Calculated properties

SrGe2Br3Cl3 (space group Cm, #8) | SCAN+rVV10 (remark: doubtful: the cell and its end members may not have kept one structure) | mixing enthalpy with respect to C2/m SrGe2Br6 and C2/m SrGe2Cl6: -0.887 meV per atom